Calculated properties

* orthorhombic Co$_{5}$AgAl$_{6}$ (Cmmm, no. 65): r2SCAN density 6.419 g/cm³, mean distance to the nearest neighbour 2.447 Å, lattice constant a 4.085 Å, lattice constant b 12.27 Å, lattice constant c 5.829 Å, mean distance from the Ag site to its 14 nearest neighbours 2.723 Å